DFT results

r²SCAN gives Nd3 Ni2 Sn7 (001) in Cmmm (top layer Nd2Sn3, then NdNi2Sn4) a workfunction of 3.6 eV.
r²SCAN with HSE06 band edges predicts that V(Al) in ordered AlSb0.125As0.875 in F-43m (16e position (0.13, 0.13, 0.13), grown under conditions most conducive to this defect) (remark: further charges may be stable) has an E_f(q = +3, EF = E_VBM) of 1.67 eV, an E_f(q = +2, EF = E_VBM) of 2.01 eV, an E_f(q = +1, EF = E_VBM) of 2.32 eV, an E_f(q = 0, EF = E_VBM) of 3.35 eV, an E_f(q = -1, EF = E_VBM) of 3.81 eV and an E_f(q = -2, EF = E_VBM) of 4.85 eV.
r²SCAN with HSE06 band edges predicts that C(O) in Dy1 O2 Rb1 in R-3m (at the defect's most favorable μ limit) (remark: further charges may be stable) has a formation energy (EF = Eg/2) of 4.85 eV.
r²SCAN gives Sb2 Si1 Zr6 (11-20) in P-62m (top layer Zr, then 2 Zr and, on the other side, top layer 2 Zr, then SiSb2) a mean specific surface energy of 1.65 J m⁻² and a tensile surface stress averaged over both faces and all in-plane directions of 1.3 N/m.
r²SCAN predicts that In3 Zr1 (101) in I4/mmm (top layer In, then In and Zr) has a workfunction of 4.2 eV.
r²SCAN predicts that a self-trapped hole in MgScGaO4 in Imma has an energy gain upon self-trapping of 0.59 eV, an Et − Ev of 1.88 eV, a distortion energy E_dist of 1.29 eV and a migration barrier of 0.05 eV.
r²SCAN+rVV10 with HSE06 band edges predicts that N(Te) in Sb1 Sc1 Te3 in Pnma (Wyckoff 4c, x = 0.49, y = 0.25, z = 0.62, in the chemical potential limit that most favors the defect) has a formation energy (EF = Eg/2) of 1.16 eV.
HSE06 predicts that N(O) in diopside (calcium magnesium metasilicate) in C2/c (8f lattice site located at 0.15, 0.02, 0.0) has a (0/−) charge transition level above the VBM of 2.10 eV and a (0/−) charge transition level below the CBM of 4.91 eV.
r²SCAN gives ordered Hf0.5Zr0.5N (10-11) in P6_3/mmc (top layer Zr, then N and Hf and, on the other side, top layer N, then Hf) a mean specific surface energy of 2.25 J m⁻² and a tensile surface stress averaged over both faces and all in-plane directions of 2.5 N/m.
HSE06 gives a random alloy of Cu2ZnGe0.875Sn0.125S4 in I-42m a calculated band-gap bowing of 0.12 eV.
r²SCAN with HSE06 band edges gives praseodymium indate in Pnma a p-type pinning energy E_pin(p) − E_VBM of 0.68 eV and an EC − EF at the n-type dopability limit of 0.17 eV.
r²SCAN with HSE06 band edges gives Zn(Ba) in Ba1 O3 Zn2 in Immm (remark: further charges may be stable) a zero-phonon transition energy for hole capture by the q = -2 defect of 2.75 eV, a reorganization energy for hole capture by the q = -2 defect of 1.43 eV, an average phonon energy for hole capture in charge state -2 of 24 meV, a lower-bound estimate of the Huang–Rhys parameter S for hole trapping in charge state -2 of 60.6, a classical activation energy for non-radiative capture of a hole by the defect with charge -2 of 0.31 eV and a luminescence peak if a centre of charge -2 captures a hole radiatively of 1.33 eV.